NbGaSb in P4/nmm was studied in r2SCAN meta-GGA, where its electronic density of states N(E_F) with SO coupling equals 0.44 per eV per atom. Within r2SCAN meta-GGA, Ir2VIn in P4/mmm is found to have an electronic density of states N(E_F) with SO coupling of 0.43 per eV per atom. Within r2SCAN meta-GGA, SrRhIrB2 in I-4m2 is found to have an electronic density of states N(E_F) with SO coupling of 0.10 per eV per atom. WNiPt2 in Pmmm was studied in r2SCAN meta-GGA, where its electronic density of states N(E_F) with SO coupling equals 0.67 per eV per atom and its E_coh (SOC) equals 5.82 eV per atom. TlInS in P21/m was studied in r2SCAN+rVV10, where its electronic density of states N(E_F) with SO coupling equals 0.015 per eV per atom. Within r2SCAN meta-GGA, La3Pt3Si7 in Amm2 is found to have an electronic density of states N(E_F) with SO coupling of 0.34 per eV per atom and an E_coh (SOC) of 5.59 eV per atom. Within r2SCAN meta-GGA, Ca2Ir2GaAl in Ibam is found to have an electronic density of states N(E_F) with SO coupling of 0.42 per eV per atom. ZnGa6Sn in P-1 was studied in r2SCAN meta-GGA, where its electronic density of states N(E_F) with SO coupling equals 0.33 per eV per atom. Within r2SCAN meta-GGA, LaHfCu in P4/nmm is found to have an electronic density of states N(E_F) with SO coupling of 0.89 per eV per atom and an E_coh (SOC) of 4.66 eV per atom. Ni7Pt5 in P1 was studied in r2SCAN meta-GGA, where its electronic density of states N(E_F) with SO coupling equals 0.85 per eV per atom and its E_coh (SOC) equals 4.88 eV per atom. Within r2SCAN meta-GGA, Y5Ir4Zn in P4/mmm is found to have an electronic density of states N(E_F) with SO coupling of 0.32 per eV per atom and an E_coh (SOC) of 5.51 eV per atom. Pt4Cu7Au in P-3m1 was studied in r2SCAN meta-GGA, where its electronic density of states N(E_F) with SO coupling equals 0.36 per eV per atom. NiZnSb2 in P-3m1 was studied in r2SCAN meta-GGA, where its electronic density of states N(E_F) with SO coupling equals 0.38 per eV per atom. Within r2SCAN meta-GGA, Ru2IrGa3 in P4/mmm is found to have an electronic density of states N(E_F) with SO coupling of 0.60 per eV per atom. Cr3RhIr4 in I4/mmm was studied in r2SCAN meta-GGA, where its electronic density of states N(E_F) with SO coupling equals 0.73 per eV per atom and its E_coh (SOC) equals 5.40 eV per atom. LaYSn in I4/mmm was studied in r2SCAN meta-GGA, where its electronic density of states N(E_F) with SO coupling equals 0.56 per eV per atom. LaNiCuSn2 in P4/nmm was studied in r2SCAN meta-GGA, where its electronic density of states N(E_F) with SO coupling equals 0.49 per eV per atom. Within r2SCAN+rVV10, La4SbTe7 in P-4m2 is found to have an electronic density of states N(E_F) with SO coupling of 0.16 per eV per atom. Sr5Al5Bi in P-6m2 was studied in r2SCAN meta-GGA, where its electronic density of states N(E_F) with SO coupling equals 0.09 per eV per atom. Within r2SCAN meta-GGA, HfPdCuSi2 in I-4m2 is found to have an electronic density of states N(E_F) with SO coupling of 0.26 per eV per atom. Within r2SCAN+rVV10, Sr2Pd3InSb4 in P-4m2 is found to have an electronic density of states N(E_F) with SO coupling of 0.34 per eV per atom. Within r2SCAN meta-GGA, RhIr2O6 in P321 is found to have an electronic density of states N(E_F) with SO coupling of 0.47 per eV per atom and an E_coh (SOC) of 4.80 eV per atom. YIr4B4 in P42/n was studied in r2SCAN meta-GGA, where its electronic density of states N(E_F) with SO coupling equals 0.25 per eV per atom and its E_coh (SOC) equals 6.65 eV per atom. Within r2SCAN meta-GGA, Sc3Hf4Zr2 in P-1 is found to have an electronic density of states N(E_F) with SO coupling of 0.81 per eV per atom and an E_coh (SOC) of 5.22 eV per atom.